First-principles data

Task: estimate the DD-RSH-CAM result for interstitial W in YAG (Y3Al5O12) [Ia-3d].
Answer: distance from the W atom to its nearest neighbour, O (charge +6) 1.78 Å, distance from the W atom to its nearest neighbour, O (charge +5) 1.83 Å, distance from the W atom to its nearest neighbour, O (charge +4) 1.88 Å, distance from the W atom to its nearest neighbour, O (charge +3) 2.02 Å, distance from the W atom to its nearest neighbour, O (charge +2) 2.00 Å and distance from the W atom to its nearest neighbour, O (charge 0) 2.16 Å

Task: estimate the B2GP-PLYP-D3(BJ)//ωB97X-D3(BJ) result for the gas-phase DEA reaction AsH2(SiH3) + e⁻ → AsH(SiH3)⁻ + H (remark: not checked against measurements).
Answer: thermochemical threshold energy at 0 K 1.35 eV

Q: What does r2SCAN give for a Nb substitutional on C in zinc-blende SiC (q = +3, off-site relaxation to a geometry resembling Nb_i + neighboring vacancy)?
A: The on-site force constant of Nb (softest direction) is 24.8 eV/Å², the on-site force constant of Nb (intermediate direction) is 37.5 eV/Å² and the on-site force constant of Nb (stiffest direction) is 37.5 eV/Å².

Task: estimate the PBEsol on rescaled r²SCAN geometries result for the Ti-C pair (Ti on Ru's site and interstitial C) in Ru [P63/mmc] (96-site supercell) (remark: not checked against measurements).
Answer: binding energy (of the most stable configuration found, positive if they attract) 0.488 eV

Task: estimate the r2SCAN result for an O atom (bonded to 2 Ga and 1 Zn; 3.46 Å from the defect) at an O vacancy holding two H (charge 0; as two H on metals; the missing O was bonded to 3 Ga; nearest metals Ga at 1.8 Å, Ga at 2.0 Å, Ga at 2.4 Å, Ga at 2.8 Å and Zn at 3.2 Å) in amorphous InGaZnO_x (In/Ga/Zn molar ratio 1/4/1) (remark: such values missed their lab check; a learned potential made the glass).
Answer: quadrupole coupling C_Q of ¹⁷O 4.98 MHz and field-gradient asymmetry η 0.14

Task: estimate the RPBE//r²SCAN+rVV10 result for the reaction O-Zr(C5H5)(NMe2)2* + NH3 → O-Zr(C5H5)(NH2)(NMe2)* + HNMe2 (co-reactant's ligand exchange; following O-H* + ZrCp(NMe2)3 → O-Zr(C5H5)(NMe2)2* + HNMe2; the grafted Zr is bonded to one O of the surface) on α-cristobalite SiO2(101) with 4.9 single silanols per nm² (1.63 nm² cell) (remark: r2SCAN+rVV10 missed its lab check on barriers; a barrierless path may exist; a higher saddle may lie on the way; a lower path may exist; other bonds change too).
Answer: activation barrier (from an intermediate) 1.58 eV, transition-state energy (relative to the separated reactants) 0.82 eV, reverse barrier (from an intermediate) 0.15 eV and overall barrier (largest rise from any state to a later one, desorption included) 1.58 eV

Task: estimate the rev-vdW-DF2 result for the reaction CHNH* → CNH* + H* on Mo(111) (remark: not checked against measurements).
Answer: reaction energy (each species adsorbed separately) -0.40 eV

Q: What does RPBE on r²SCAN geometries give for substitutional Mo on the Ta site in amorphous Ni50Ta50 (site average) (remark: the same calculation in r2SCAN missed its lab check; a learned potential made the glass; only 2 sites gave a value; sites were chosen for an easy hop of the host's atom)?
A: The activation energy of the vacancy hop relative to Ta's own (barrier difference less binding) is 0.54 eV.

Q: What does r²SCAN-D4//ωB97X-D3(BJ) give for the gas-phase ligand exchange Ru(acac)2(CO)2 + SiH2Cl2 → Ru(acac)Cl(CO)2 + SiH2ClOC(CH3)(CHC(CH3)(O)) (acac: acetylacetonate) (remark: not checked against measurements)?
A: The reaction enthalpy at 298 K is 86.9 kJ/mol.

Task: estimate the ωB97M-V//ωB97X-D3(BJ) result for the reaction of TiI4 with Si2H6 to form Ti(SiH3)I3 and SiH3I in the gas phase.
Answer: Eckart tunneling factor at the highest transition state (100 °C) 1, Eckart tunneling factor at the highest transition state (200 °C) 1, Eckart tunneling factor at the highest transition state (300 °C) 1 and Eckart tunneling factor at the highest transition state (400 °C) 1

Q: What does transition-state theory with Eckart tunneling on r²SCAN-D4//ωB97X-D3(BJ) give for the vapor-phase conversion of AlH(CH3)2 and SiCl4 into AlH(CH3)Cl and SiCl3CH3 by exchange of ligands (remark: not checked against measurements)?
A: The log10 of the rate constant in cm³ molecule⁻¹ s⁻¹ (100 °C, high-pressure limit) is -26.1, the log10 of the rate constant in cm³ molecule⁻¹ s⁻¹ (200 °C, high-pressure limit) is -23.8, the log10 of the rate constant in cm³ molecule⁻¹ s⁻¹ (300 °C, high-pressure limit) is -22.3 and the log10 of the rate constant in cm³ molecule⁻¹ s⁻¹ (400 °C, high-pressure limit) is -21.2.

Task: estimate the r2SCAN result for an O atom (bonded to 2 In and 2 Zn; 3.50 Å from the defect) at an O vacancy holding one H (charge +1; as H on metal; the missing O was bonded to 4 In; nearest metals In at 2.1 Å, In at 2.2 Å, In at 2.2 Å, In at 2.4 Å and Zn at 3.5 Å) in amorphous In-Zn oxide (In:Zn = 1:1) (remark: such values missed their lab check; a learned potential made the glass).
Answer: quadrupole coupling C_Q of ¹⁷O -4.29 MHz and field-gradient asymmetry η 0.66

Task: estimate the scalar-relativistic r²SCAN result for an isolated neutral Sr–Os atom pair (lowest unrestricted SCF solution located).
Answer: net number of unpaired spins (1.4 Å apart) 0.00, net number of unpaired spins (1.5 Å apart) 0.00, net number of unpaired spins (1.6 Å apart) 0.00, net number of unpaired spins (1.8 Å apart) 2, net number of unpaired spins (2 Å apart) 2 and net number of unpaired spins (2.2 Å apart) 2

Q: What does HSE06 on r²SCAN geometries give for an In atom (with a share of the trapped electrons; neighbours O at 2.08, 2.13 and 2.14 Å; nearest metal In at 2.66 Å; 4.4 Å from the defect) at interstitial H (charge -1; as a hydroxyl; nearest metals Zn at 2.2 Å, Zn at 2.3 Å, In at 2.5 Å, Zn at 2.7 Å and Zn at 2.9 Å) in amorphous InGaZnO_x (In/Ga/Zn molar ratio 1/1/4) (remark: such values missed their lab check, which had only other elements; a learned potential made the glass; metals trap two of the electrons, and in HSE06 such forms are almost never as stable as charge +1; includes a lasting rearrangement of the glass)?
A: The quadrupole coupling C_Q of ¹¹⁵In is -433 MHz and the field-gradient asymmetry η is 0.24.

Task: estimate the r²SCAN ΔSCF on r²SCAN+rVV10 geometries result for a C atom (in C2H5; bonded to 2 H and C, and to O of the surface) of reacted AlEt3 (split into C4H10Al (on Ir and O) and C2H5 (on O)) on Ir(111), with a quarter layer of O in fcc hollows (2×2) (coverage 0.98 per nm²) (remark: not checked against measurements; other products may be lower).
Answer: core-level C 1s binding-energy shift (relative to C bonded to 2 H, C and Al in gaseous AlEt3, after adding the adsorbate-free surface's work function) 2.19 eV, initial-state part of the C 1s shift (relative to C bonded to 2 H, C and Al in gaseous AlEt3, after adding the adsorbate-free surface's work function) 3.79 eV and final-state (screening) part of the C 1s shift (relative to C bonded to 2 H, C and Al in gaseous AlEt3, after adding the adsorbate-free surface's work function) -1.60 eV

Q: What does HSE06-D3(BJ)//r²SCAN+rVV10 give for the etch step (*Ge)(*Si)(*SiF)SiF + F2(g) → (*Ge)(*SiF)SiF2 + *SiF (F2 breaking the Si-Si back bond; Ge in place of one of the site's Si neighbours) on (2×1) Si(100) with one fluorine atom chemisorbed on each atom of the surface dimers (1.18 nm² slab model) (remark: not checked against measurements)?
A: The reaction energy (from the separated reactants to the product) is -6.91 eV.